DFT (LDA) gives VMo3 [Immm] a DOS near EF (about ±0.2 eV) of 0.510 states/eV per atom and an avg. Fermi velocity vF of 6.764 10⁵ m/s. rev-vdW-DF2 predicts that tetragonal PtLaGe3 [No. 107] has a calculated energy band gap of 0.00 eV. BEEF-vdW predicts that cubic Cu4ZrLi [No. 216] has a formation energy from the elements of -0.09 eV/atom. HISS predicts that hexagonal GaKO2 [No. 194] has a calculated minimum vertical band gap of 6.258 eV. DFT (PBEsol) predicts that tetragonal SrBaK2Sb2 [No. 115] (remark: doubtful) has a ⟨ε∞⟩ of 6.217 and a directionally averaged long-wavelength refractive index of 2.493. PBEsol on HSE06 bands + SOC gives zinc-blende CdSe (-3% biaxial strain in the (111) plane) an electron mobility (directional average, 300 K) of 814.6 cm2/V·s, a mean μe in the strained plane at 300 K of 792.9 cm2/V·s, a μe at 300 K (⊥ strained plane) of 858.1 cm2/V·s, a 300 K hole mobility μp, avg. over crystal directions of 85.19 cm2/V·s, an average hole drift mobility in the plane of strain at 300 K of 108.9 cm2/V·s and a μh (300 K, perpendicular to the strained plane) of 37.86 cm2/V·s. As measured, unstrained CdSe (zincblende, F-43m) has a hole mobility of 10 cm²/(V s) (intrinsic). As measured, unstrained CdSe (β, F-43m) has an electron mobility of 500 cm²/(V s) (single crystal, 300 K, largest measured, nearly pure). DFT (r2SCAN) gives NaLi2LaP2 [P-3m1] a mean atomic volume of 19.1 Å³/atom. MS2 gives hexagonal ScSeH [No. 187] (on the lattice of ScSH) a calculated energy band gap of 1.03 eV. hybrid DFT (HSE06) gives trigonal Nb6C2N [No. 149] a longitudinal acoustic velocity (polycrystalline average) of 7.498 km s⁻¹, a shear sound speed (polycrystalline) of 4.100 km s⁻¹ and a Debye temperature ΘD from the average sound velocity of 570.2 K. hybrid DFT (HSE06) predicts that monoclinic Ag2SrBaSe3 [No. 8] has a mean nearest-neighbour (NN) distance of barium for a coordination number of 11 of 3.489 angstrom and a mean nearest-neighbour (NN) distance of strontium for a coordination number of 11 of 3.460 angstrom. vdW-DF-C09 gives AgCuAl4 [P3m1] a calculated energy band gap of 0.00 eV. DFT (PBEsol) predicts that trigonal Mo3TiC2Sn2 [No. 156] (on the lattice of Nb3TiC2Sn2) has a room-temperature resistivity of 37.5 micro-ohm cm.